First-principles data

- YGaAl$_{4}$N$_{6}$ in #8, +1% biaxial strain parallel to (001): rev-vdW-DF2 (remark: doubtful) directionally averaged hole effective mass (harmonic mean) 2.042 m₀
- MgHg3Zn2S6 in P3m1: GGA-PBE directionally averaged hole effective mass (harmonic mean) 0.209 m₀, modulus of rigidity (Hill average) 19.29 GPa, isotropic Young's modulus in the Voigt–Reuss–Hill (VRH) scheme 51.88 GPa, second-order elastic constant C$_{11}$ 78.86 GPa, second-order elastic constant C$_{12}$ 44.08 GPa
- GaAl$_{2}$N$_{3}$ in #186, strained +5.4% in shear between [1-100] and [0001]: revPBE+D3(BJ) directionally averaged hole effective mass (harmonic mean) 0.688 m₀
- MgZn2O3 in P63mc, at 6 GPa: PW91 directionally averaged hole effective mass (harmonic mean) 0.720 m₀
- BaPt2Se3 in P41212: LDA (remark: doubtful) directionally averaged hole effective mass (harmonic mean) 2.347 m₀
- Cd$_{3}$HgS$_{4}$ in #156, uniaxial [11-20] strain of -2%: r²SCAN directionally averaged hole effective mass (harmonic mean) 0.322 m₀, strain energy per atom 1.638 meV/atom, uniaxial stress (tension positive) -0.947 GPa
- PbBi$_{2}$Se$_{4}$, 2D sheet, +2% in-plane uniaxial strain perpendicular to the shortest lattice vector: r²SCAN directionally averaged hole effective mass (harmonic mean) 0.848 m₀, strain energy per atom 2.243 meV/atom, uniaxial stress (tension positive) 1.700 N/m
- Mg$_{5}$S$_{3}$Se$_{2}$ in #160: LDA directionally averaged hole effective mass (harmonic mean) 0.714 m₀
- rhombohedral BiAlO$_{3}$ in #161: r²SCAN directionally averaged hole effective mass (harmonic mean) 1.633 m₀
- Li$_{3}$P in #191: LDA directionally averaged hole effective mass (harmonic mean) 0.669 m₀
- 2H-SiC: GGA-PBE directionally averaged hole effective mass (harmonic mean) 0.726 m₀ [lab value: SiC (phase not stated): hole mass 1 m_e]
- Al$_{3}$As$_{2}$Sb in #156: GGA-PBE directionally averaged hole effective mass (harmonic mean) 0.278 m₀
- Ag2KInF6 in Fm-3m: r²SCAN (remark: doubtful) directionally averaged hole effective mass (harmonic mean) 4.543 m₀
- Ge$_{5}$SiN$_{8}$ in #82: PBE+D3 (remark: doubtful) directionally averaged hole effective mass (harmonic mean) 1.491 m₀
- ZnSe in R3m, +1.5% biaxial strain in the (0001) plane: GGA-PBEsol directionally averaged hole effective mass (harmonic mean) 0.223 m₀, strain energy per atom 3.726 meV/atom, average in-plane stress (tensile positive) 1.873 GPa [lab value: unstrained ZnSe (zincblende, F-43m): hole mass 0.6 m_e (300 K)]
- HfGeO$_{4}$ in #115: GGA-PBE (remark: doubtful) directionally averaged hole effective mass (harmonic mean) 1.668 m₀
- Zn$_{4}$SiGe$_{3}$N$_{8}$ in #1, +2.4% strain along the [010] axis, no transverse cell relaxation: r2SCAN+D3(BJ) directionally averaged hole effective mass (harmonic mean) 1.271 m₀, strain energy per atom 5.201 meV/atom, uniaxial stress (tension positive) 5.969 GPa
- Ga2Al2P3As in Cm, +1.5% uniaxial strain along [001], other dimensions held: GGA-PBE directionally averaged hole effective mass (harmonic mean) 0.284 m₀, strain energy per atom 1.987 meV/atom, uniaxial stress (tension positive) 2.060 GPa
- Mo$_{2}$SeS$_{3}$, 2D sheet, -0.8% uniaxial strain along the shortest lattice vector: GGA-PBEsol directionally averaged hole effective mass (harmonic mean) 0.603 m₀, strain energy per atom 0.861 meV/atom, uniaxial stress (tension positive) -1.062 N/m
- cubic SbNa$_{3}$ in #225: LDA directionally averaged hole effective mass (harmonic mean) 0.121 m₀
- MgSiAs$_{2}$ in #33: LDA directionally averaged hole effective mass (harmonic mean) 0.279 m₀
- Zn$_{5}$S$_{2}$Se$_{3}$ in #119, +1.5% biaxial strain parallel to (100): PBE+D3(BJ) directionally averaged hole effective mass (harmonic mean) 0.281 m₀, strain energy per atom 3.147 meV/atom, average in-plane stress (tensile positive) 1.857 GPa
- CdZn$_{5}$S$_{6}$ in #156, +2% biaxial strain parallel to (0001): GGA-PBE directionally averaged hole effective mass (harmonic mean) 0.542 m₀, strain energy per atom 6.226 meV/atom, average in-plane stress (tensile positive) 2.443 GPa
- TiO$_{2}$-II: vdW-DF-cx directionally averaged hole effective mass (harmonic mean) 1.086 m₀ [lab value: TiO2 (anatase, I41/amd): hole mass 0.8 m_e (298 K)]